## SnGe3S4 (Pm, #6), p-type carriers
HSE06+SOC results
Seebeck coefficient at 900 K (doping 1e+18 per cm³): 717 μV/K
Seebeck coefficient at 900 K (doping 1e+19 per cm³): 521 μV/K
Seebeck coefficient at 900 K (doping 1e+20 per cm³): 324 μV/K
Seebeck coefficient at 900 K (doping 1e+21 per cm³): 141 μV/K

## LaInTeO6 (P312), electrons
HSE06+SOC results
Seebeck coefficient at 900 K (doping 1e+18 per cm³): -543 μV/K
Seebeck coefficient at 900 K (doping 1e+19 per cm³): -346 μV/K
Seebeck coefficient at 900 K (doping 1e+20 per cm³): -163 μV/K

## MgCu2SiS4 (I-42m, #121), p-type carriers
HSE06+SOC results
Seebeck coefficient at 900 K (doping 1e+18 per cm³): 793 μV/K
Seebeck coefficient at 900 K (doping 1e+19 per cm³): 595 μV/K
Seebeck coefficient at 900 K (doping 1e+20 per cm³): 399 μV/K
Seebeck coefficient at 900 K (doping 1e+21 per cm³): 218 μV/K

## C7H6CuIN4 (C2), electrons
HSE06+SOC results
remark: The electrons are so heavy that they may hop rather than move in bands, which the calculation assumes
Seebeck coefficient at 900 K (doping 1e+18 per cm³): -791 μV/K
Seebeck coefficient at 900 K (doping 1e+19 per cm³): -593 μV/K
Seebeck coefficient at 900 K (doping 1e+20 per cm³): -394 μV/K
Seebeck coefficient at 900 K (doping 1e+21 per cm³): -188 μV/K

## IrSbSe (Pca21), holes
r2SCAN+SOC results
remark: The undoped crystal's own electrons and holes change the coefficient by 10 μV/K or more up to 10¹⁸ per cm³ at 900 K, and the second set's often at heavier doping and lower temperature too. Those values hang on the gap, and on giving electrons and holes the same relaxation time. r2SCAN usually makes a gap too narrow. HSE06 gives these bands a gap of 1.55 eV
Seebeck coefficient at 900 K (doping 1e+18 per cm³): 647 μV/K
Seebeck coefficient at 900 K (doping 1e+19 per cm³): 571 μV/K
Seebeck coefficient at 900 K (doping 1e+20 per cm³): 375 μV/K
Seebeck coefficient at 900 K (doping 1e+21 per cm³): 182 μV/K

## BeHgTe2 (I-42d, #122), electrons in the conduction band
r2SCAN+SOC results
Seebeck coefficient at 900 K (doping 1e+18 per cm³): -664 μV/K
Seebeck coefficient at 900 K (doping 1e+19 per cm³): -470 μV/K
Seebeck coefficient at 900 K (doping 1e+20 per cm³): -276 μV/K
Seebeck coefficient at 900 K (doping 1e+21 per cm³): -110 μV/K

## Ba3Te2Se (P-3m1, #164), p-type carriers
r2SCAN+SOC results
Seebeck coefficient at 900 K (doping 1e+18 per cm³): 653 μV/K
Seebeck coefficient at 900 K (doping 1e+19 per cm³): 456 μV/K
Seebeck coefficient at 900 K (doping 1e+20 per cm³): 267 μV/K
Seebeck coefficient at 900 K (doping 1e+21 per cm³): 120 μV/K

## LaCaON (P4/mmm, #123), p-type carriers
r2SCAN+SOC results
remark: The undoped crystal's own electrons and holes change the coefficient by 10 μV/K or more up to 10¹⁹ per cm³ at 600 K and up to 10²⁰ at 900 K, and the second set's often at heavier doping and lower temperature too. Those values, of which some even have their sign reversed, hang on the gap, and on giving electrons and holes the same relaxation time. r2SCAN usually makes a gap too narrow. HSE06 gives these bands a gap of 0.90 eV
Seebeck coefficient at 900 K (doping 1e+18 per cm³): -62 μV/K
Seebeck coefficient at 900 K (doping 1e+19 per cm³): 51 μV/K
Seebeck coefficient at 900 K (doping 1e+20 per cm³): 259 μV/K
Seebeck coefficient at 900 K (doping 1e+21 per cm³): 136 μV/K

## NbNiAs (Pnma), holes
r2SCAN+SOC results
remark: The undoped crystal's own electrons and holes change the coefficient by 10 μV/K or more up to 10²¹ per cm³ at 300 K, up to 10²¹ at 600 K and up to 10²¹ at 900 K, and the second set's often at heavier doping and lower temperature too. Those values, of which some even have their sign reversed, hang on the overlap, and on giving electrons and holes the same relaxation time. r2SCAN can close a real gap. HSE06 gives these bands no gap
Seebeck coefficient at 900 K (doping 1e+18 per cm³): -2 μV/K
Seebeck coefficient at 900 K (doping 1e+19 per cm³): -2 μV/K
Seebeck coefficient at 900 K (doping 1e+20 per cm³): 1 μV/K
Seebeck coefficient at 900 K (doping 1e+21 per cm³): 25 μV/K

## SbO2 (Pnna, #52), p-type carriers
HSE06+SOC results
Seebeck coefficient at 900 K (doping 1e+18 per cm³): 774 μV/K
Seebeck coefficient at 900 K (doping 1e+19 per cm³): 576 μV/K
Seebeck coefficient at 900 K (doping 1e+20 per cm³): 378 μV/K
Seebeck coefficient at 900 K (doping 1e+21 per cm³): 181 μV/K

## VTiAgO5 (C2/c, #15), electrons in the conduction band
r2SCAN+SOC results
Seebeck coefficient at 900 K (doping 1e+18 per cm³): -713 μV/K
Seebeck coefficient at 900 K (doping 1e+19 per cm³): -516 μV/K
Seebeck coefficient at 900 K (doping 1e+20 per cm³): -321 μV/K
Seebeck coefficient at 900 K (doping 1e+21 per cm³): -145 μV/K

## GaZn2AgO4 (I-42m, #121), electrons in the conduction band
HSE06+SOC results
Seebeck coefficient at 900 K (doping 1e+18 per cm³): -461 μV/K
Seebeck coefficient at 900 K (doping 1e+19 per cm³): -267 μV/K
Seebeck coefficient at 900 K (doping 1e+20 per cm³): -104 μV/K

## HfPtBa2O6 (Fm-3m, #225), electrons in the conduction band
HSE06+SOC results
Seebeck coefficient at 900 K (doping 1e+18 per cm³): -768 μV/K
Seebeck coefficient at 900 K (doping 1e+19 per cm³): -570 μV/K
Seebeck coefficient at 900 K (doping 1e+20 per cm³): -372 μV/K
Seebeck coefficient at 900 K (doping 1e+21 per cm³): -182 μV/K

## Zr2ZnBaN4 (Cmcm, #63), p-type carriers
r2SCAN+SOC results
remark: The undoped crystal's own electrons and holes change the coefficient by 10 μV/K or more up to 10¹⁹ per cm³ at 900 K, and the second set's often at heavier doping and lower temperature too. Those values hang on the gap, and on giving electrons and holes the same relaxation time. r2SCAN usually makes a gap too narrow. HSE06 gives these bands a gap of 1.49 eV
Seebeck coefficient at 900 K (doping 1e+18 per cm³): 27 μV/K
Seebeck coefficient at 900 K (doping 1e+19 per cm³): 534 μV/K
Seebeck coefficient at 900 K (doping 1e+20 per cm³): 362 μV/K
Seebeck coefficient at 900 K (doping 1e+21 per cm³): 173 μV/K

## NaAlSiO4 (P213), electrons
r2SCAN+SOC results
Seebeck coefficient at 900 K (doping 1e+18 per cm³): -552 μV/K
Seebeck coefficient at 900 K (doping 1e+19 per cm³): -355 μV/K
Seebeck coefficient at 900 K (doping 1e+20 per cm³): -171 μV/K

## T-TaYO4, p-type carriers
r2SCAN+SOC results
Seebeck coefficient at 900 K (doping 1e+18 per cm³): 844 μV/K
Seebeck coefficient at 900 K (doping 1e+19 per cm³): 646 μV/K
Seebeck coefficient at 900 K (doping 1e+20 per cm³): 448 μV/K
Seebeck coefficient at 900 K (doping 1e+21 per cm³): 250 μV/K

## As2Se3 (P-1, #2), electrons in the conduction band
r2SCAN+SOC results
Seebeck coefficient at 900 K (doping 1e+18 per cm³): -662 μV/K
Seebeck coefficient at 900 K (doping 1e+19 per cm³): -465 μV/K
Seebeck coefficient at 900 K (doping 1e+20 per cm³): -270 μV/K
Seebeck coefficient at 900 K (doping 1e+21 per cm³): -97 μV/K

## MoBaO4 (P21/m, #11), p-type carriers
HSE06+SOC results
Seebeck coefficient at 900 K (doping 1e+18 per cm³): 837 μV/K
Seebeck coefficient at 900 K (doping 1e+19 per cm³): 638 μV/K
Seebeck coefficient at 900 K (doping 1e+20 per cm³): 440 μV/K
Seebeck coefficient at 900 K (doping 1e+21 per cm³): 241 μV/K

## La2ZrS5 (Pnma), electrons
r2SCAN+SOC results
Seebeck coefficient at 900 K (doping 1e+18 per cm³): -622 μV/K
Seebeck coefficient at 900 K (doping 1e+19 per cm³): -424 μV/K
Seebeck coefficient at 900 K (doping 1e+20 per cm³): -233 μV/K
Seebeck coefficient at 900 K (doping 1e+21 per cm³): -84 μV/K

## NiTaTe5 (Cmcm, #63), electrons in the conduction band
r2SCAN+SOC results
remark: The undoped crystal's own electrons and holes change the coefficient by 10 μV/K or more up to 10²⁰ per cm³ at 300 K, up to 10²⁰ at 600 K and up to 10²¹ at 900 K, and the second set's often at heavier doping and lower temperature too. Those values hang on the overlap, and on giving electrons and holes the same relaxation time. r2SCAN can close a real gap. HSE06 gives these bands no gap
Seebeck coefficient at 900 K (doping 1e+18 per cm³): -4 μV/K
Seebeck coefficient at 900 K (doping 1e+19 per cm³): -4 μV/K
Seebeck coefficient at 900 K (doping 1e+20 per cm³): -4 μV/K
Seebeck coefficient at 900 K (doping 1e+21 per cm³): -7 μV/K

## Mo2AgYO8 (C2/m, #12), p-type carriers
r2SCAN+SOC results
Seebeck coefficient at 900 K (doping 1e+18 per cm³): 770 μV/K
Seebeck coefficient at 900 K (doping 1e+19 per cm³): 572 μV/K
Seebeck coefficient at 900 K (doping 1e+20 per cm³): 373 μV/K
Seebeck coefficient at 900 K (doping 1e+21 per cm³): 173 μV/K

## chalcopyrite SnZnAs2, electrons in the conduction band
r2SCAN+SOC results
remark: The undoped crystal's own electrons and holes change the coefficient by 10 μV/K or more up to 10¹⁸ per cm³ at 900 K, and the second set's often at heavier doping and lower temperature too. Those values hang on the gap, and on giving electrons and holes the same relaxation time. r2SCAN usually makes a gap too narrow. HSE06 gives these bands a gap of 0.71 eV
Seebeck coefficient at 900 K (doping 1e+18 per cm³): -160 μV/K
Seebeck coefficient at 900 K (doping 1e+19 per cm³): -148 μV/K

## Mg2BN2Br (C2/c, #15), p-type carriers
HSE06+SOC results
Seebeck coefficient at 900 K (doping 1e+18 per cm³): 782 μV/K
Seebeck coefficient at 900 K (doping 1e+19 per cm³): 584 μV/K
Seebeck coefficient at 900 K (doping 1e+20 per cm³): 386 μV/K
Seebeck coefficient at 900 K (doping 1e+21 per cm³): 192 μV/K

## MgGeF6 (Fm-3m, #225), electrons in the conduction band
r2SCAN+SOC results
Seebeck coefficient at 900 K (doping 1e+18 per cm³): -571 μV/K
Seebeck coefficient at 900 K (doping 1e+19 per cm³): -374 μV/K
Seebeck coefficient at 900 K (doping 1e+20 per cm³): -187 μV/K